r²SCAN run on Ir_i in amorphous Na₂Si₂O₅, charge +3 e, most stable site in each amorphous cell, cell-averaged (remark: a learned potential made the glass) finished: q_Bader(Ir) = 1.40 e, total magnetic moment = 2 Bohr magnetons
r²SCAN run on MoSi2 (I4/mmm), Ir migration by the interstitial mechanism finished: Bader charge on Ir in the most stable configuration = -3.18 e, Ir magnetic moment in the lowest-energy configuration = 0 Bohr magnetons, defect-induced volume change upon relaxation, lowest-energy state = 28.4 Å^3, d_min(Ir-Si) in the lowest-energy configuration = 2.17 angstrom, d_min(Ir-Mo) in the lowest-energy configuration = 2.68 angstrom